Within r2SCAN+rVV10+SOC, a neutral S vacancy (next to 1 Pb and 2 Sn) in PbSnSSe (space group Pm) (32-atom cell, from the pure elements) (remark: doubtful: it includes the strain energy of another functional's geometry) is found to have a formation enthalpy of 2.5 eV. CdCoOS (space group P4/nmm) was studied in PBEsol (remark: without LO-TO splitting), where its maximum zone-center phonon frequency (no LO-TO splitting) equals 539 cm-1. intermetallic MgPd5Al2 (space group Fmmm, orthorhombic) was studied in PBEsol, where its atomic volume equals 15 Å³/atom. Within LDA, a neutral arsenic self-interstitial in LaY3As4 (lanthanum yttrium arsenide) (space group Cmmm, orthorhombic) (48-atom simulation cell) is found to have a density of electronic states g(E) within roughly 0.4 eV on either side of the Fermi level of 0.165 states/eV per atom. The (010) surface plane of Cs2PdS2 (cesium palladium sulfide) (space group Immm, orthorhombic) (t_film = 11.0 Å) was studied in LDA, where its ionization potential (IP) equals 3.7 eV. Hf substituting for Nb in NbTe5 (space group Cmcm) (1 in 6) was studied in rVV10, where its density of electronic states g(E) within roughly 0.4 eV on either side of the Fermi level equals 0.474 states/eV per atom. Within PET-MAD-S 1.6 (machine-learned potential), an ordered Ga0.6Al0.4P0.8Sb0.2(100) slab (space group Imm2, orthorhombic) (t_film = 7.9 Å) is found to have a surface formation energy of 0.8 J m-2. Y4CoNi2Ga (space group Pmm2) was studied in r²SCAN, where its ΔE_f equals -0.4 eV/atom.